Computed values

1. chalcopyrite CdSiAs2 (I-42d), interstitial H: the study of a defect (r2SCAN+rVV10, against HSE06's band edges) E_f(defect) at EF = (EV + EC)/2 for the most favorable chemical potentials 1.74 eV
2. CuZn2AlSe4 (I-42m), interstitial H: the study of a defect (r2SCAN, against HSE06's band edges) E_f(defect) at EF = (EV + EC)/2 for the most favorable chemical potentials 1.98 eV
3. Si7C3O2N4 (Cmc21, no. 36), Cl in an interstitial position: the study of a defect (r2SCAN, against HSE06's band edges) E_f(defect) at EF = (EV + EC)/2 for the most favorable chemical potentials 4.77 eV, chlorine interstitial defect formation energy relative to the pure element, with the Fermi level at midgap 3.11 eV
4. GaAl3N4 (Pmn21), interstitial Cu: the study of a defect (r2SCAN, against HSE06's band edges, with one trapped carrier's self-interaction removed) E_f(defect) at EF = (EV + EC)/2 for the most favorable chemical potentials 4.76 eV, copper interstitial defect formation energy relative to the pure element, with the Fermi level at midgap 4.71 eV
5. Sn2SiSe4 (P212121, no. 19), Sb replacing Se: the study of a defect (r2SCAN+rVV10, against HSE06's band edges) E_f(defect) at EF = (EV + EC)/2 for the most favorable chemical potentials 0.89 eV
6. AlGaSc2O6 (R3m, no. 160), vacancy on the Ga sublattice: the study of a defect (r2SCAN, against HSE06's band edges, with one trapped carrier's self-interaction removed) E_f(defect) at EF = (EV + EC)/2 for the most favorable chemical potentials 2.95 eV
7. ordered MgSe0.5S0.5 (Pmmn, no. 59), Li replacing Mg: the study of a defect (r2SCAN, against HSE06's band edges, with one trapped carrier's self-interaction removed) E_f(defect) at EF = (EV + EC)/2 for the most favorable chemical potentials -0.74 eV
8. TiCa2O4 (Pbca, no. 61), Mn replacing Ti: the study of a defect (r2SCAN, against HSE06's band edges) E_f(defect) at EF = (EV + EC)/2 for the most favorable chemical potentials -0.29 eV
9. Be3ZnSe4 (Pmn21, no. 31), As replacing Se: the study of a defect (r2SCAN, against HSE06's band edges, with one trapped carrier's self-interaction removed) E_f(defect) at EF = (EV + EC)/2 for the most favorable chemical potentials 0.25 eV
10. Ga10Si2O19 (Cmc21), interstitial Ne: the study of a defect (r2SCAN, against HSE06's band edges) E_f(defect) at EF = (EV + EC)/2 for the most favorable chemical potentials -0.02 eV, formation energy of the interstitial with the Fermi level at midgap, referenced to the pure element -0.02 eV
11. AuYBaTe3 (Cmcm, no. 63), H in an interstitial position: the study of a defect (r2SCAN+rVV10, against HSE06's band edges) E_f(defect) at EF = (EV + EC)/2 for the most favorable chemical potentials 1.91 eV
12. gamma-CuI (F-43m), interstitial H: the study of a defect (r2SCAN, against HSE06's band edges) E_f(defect) at EF = (EV + EC)/2 for the most favorable chemical potentials 1.40 eV
13. Ag2HgGeSe3S (Cm), interstitial H: the study of a defect (r2SCAN+rVV10, against HSE06's band edges) E_f(defect) at EF = (EV + EC)/2 for the most favorable chemical potentials 0.95 eV
14. CuHgBe2AlTe5 (C222), interstitial H: the study of a defect (r2SCAN, against HSE06's band edges) E_f(defect) at EF = (EV + EC)/2 for the most favorable chemical potentials 1.36 eV
15. GaBe2CuTe4 (I-42m, no. 121), H in an interstitial position: the study of a defect (r2SCAN, against HSE06's band edges) E_f(defect) at EF = (EV + EC)/2 for the most favorable chemical potentials 1.80 eV
16. Sn2Al2GaInZn2N8 (Pc, no. 7), Zn-on-Ga antisite: the study of a defect (r2SCAN+rVV10, against HSE06's band edges, with one trapped carrier's self-interaction removed) E_f(defect) at EF = (EV + EC)/2 for the most favorable chemical potentials 1.16 eV
17. CuAgBaTe2 (P4/nmm, no. 129), H in an interstitial position: the study of a defect (r2SCAN, against HSE06's band edges) E_f(defect) at EF = (EV + EC)/2 for the most favorable chemical potentials 1.75 eV
18. BeCdTe2 (P41212, no. 92), Sb replacing Te: the study of a defect (r2SCAN+rVV10, against HSE06's band edges, with one trapped carrier's self-interaction removed) E_f(defect) at EF = (EV + EC)/2 for the most favorable chemical potentials 0.37 eV
19. WAlBiO6 (P3, no. 143), N replacing O: the study of a defect (r2SCAN, against HSE06's band edges) E_f(defect) at EF = (EV + EC)/2 for the most favorable chemical potentials 2.49 eV
20. half-Heusler IrTaGe, H in an interstitial position: the study of a defect (r2SCAN, against HSE06's band edges) E_f(defect) at EF = (EV + EC)/2 for the most favorable chemical potentials 1.56 eV
21. Te2Se (P63mc), interstitial H: the study of a defect (r2SCAN+rVV10, against HSE06's band edges) E_f(defect) at EF = (EV + EC)/2 for the most favorable chemical potentials 1.11 eV
22. CuYBaS3 (Cmcm, no. 63), H in an interstitial position: the study of a defect (r2SCAN, against HSE06's band edges) E_f(defect) at EF = (EV + EC)/2 for the most favorable chemical potentials 1.57 eV, formation energy of H_i⁺ at the VBM 0.51 eV
23. SiO2 (silica) (R-3c, no. 167), Cu in an interstitial position: the study of a defect (r2SCAN, against HSE06's band edges) E_f(defect) at EF = (EV + EC)/2 for the most favorable chemical potentials 2.19 eV, copper interstitial defect formation energy relative to the pure element, with the Fermi level at midgap 2.19 eV
24. SiSe2 (I-42d), As on Se's site: the study of a defect (r2SCAN, against HSE06's band edges) E_f(defect) at EF = (EV + EC)/2 for the most favorable chemical potentials 1.00 eV